DFT results

Crystal & Symmetry & System & Theory & Result \\
\hline
Ag2AlGaO4 & P-3m1 & 1 + 1 superlattice & TASK & electron band mass 0.46 m0 \\
Pt2AgGa & I4/mmm, No. 139 & - & HSE06 & lowest zone-center optical phonon frequency (negative if imaginary) 95.89 1/cm \\
BiTiO3 & R-3c, No. 167 & - & MACE-MPA-0 (machine-learned potential) & cell volume per atom 12.5 Å³ per atom \\
ZrWIr6 & P-6m2, No. 187 & using the TaWIr6 cell parameters & r²SCAN+D3(BJ) & N(E) within ~0.2 eV of E_F 0.382 states/eV per atom \\
Sn2SiGe2 & R3m, No. 160 & at a pressure of 2 GPa & rev-vdW-DF2 & N(E) within ~0.2 eV of E_F 0.118 states/eV per atom \\
Li3PTeSe3 & Cm, No. 8 & - & r2SCAN & minimum first-shell distance around Te 2.461 Å; d_max from Te to its first coordination shell 2.955 Å \\
Cs2SeF2Cl4 & I4/mmm, No. 139 & uniaxially strained by +1.5% along [110] & DD-RSH-CAM & computed VBM–CBM gap 4.92 eV \\
RhPdZnAl & P4mm, No. 99 & uniaxially strained by +1.5% along [110] & r2SCAN & cell length a 3.043 Å; unit cell dimension c 5.912 Å; volumetric mass density 9.155 g/cm3; mean nearest-neighbour distance 2.575 Å; minimum first-shell distance around Pd 2.620 Å; d_max from Pd to its first coordination shell 3.043 Å \\